First-principles data

monoclinic InGa$_2$AlO$_6$ [C2/c, monoclinic], (001) facet, 5.2 Å film by DFT-PBEsol => calculated E$_g$ (direct) 1.770 eV
orthorhombic YCu$_2$Zn [Pnma, orthorhombic], (100) facet, 6.8 Å film by DFT-PBEsol => density of states within about 0.2 eV of the Fermi energy 0.534 states/eV per atom
tetragonal MnFe$_2$Ni [I4/mmm, tetragonal], (100) facet, 5.2 Å film by DFT-HSE06 => calculated bandgap 0.0 eV
CsNaZnS$_2$, (001) thin film, about 8 Å thick (on the ordered crystal's own axes), with Se for the outermost S by HSEsol => VBM depth below vacuum 5.1 eV